* monoclinic CeSnO4 (space group C2/c): HSE03 computed band gap 3.31 eV
* trigonal In2Ga2Se3Te (space group P3m1), ε_biax = +0.5% in the (0001) plane: HSE06 hybrid DFT computed band gap 0.58 eV